1. InGaZnO4 with an amorphous structure, O atom (bonded to 4 In; 3.65 Å from the defect) at interstitial H (charge +1; as a hydroxyl; nearest metals Zn at 2.4 Å, In at 2.7 Å, In at 2.9 Å, Zn at 2.9 Å and In at 2.9 Å): r2SCAN meta-GGA (remark: such values missed their lab check; a learned potential made the glass; includes a lasting rearrangement of the glass; the sign means little, as η is near 1) ¹⁷O C_Q 2.50 MHz, EFG tensor asymmetry 0.90
2. amorphous oxide with a metal composition of In:Ga:Zn = 4:2:3, O atom (bonded to 2 In and 2 Zn; 2.88 Å from the defect) at an O vacancy (charge 0; the missing O was bonded to 3 In and 1 Zn; nearest metals In at 1.9 Å, In at 2.2 Å, Zn at 2.3 Å, In at 2.3 Å and Zn at 3.2 Å): LAK on r2SCAN geometries (remark: such values missed their lab check; a learned potential made the glass; it may ionize in a larger cell) ¹⁷O C_Q 2.22 MHz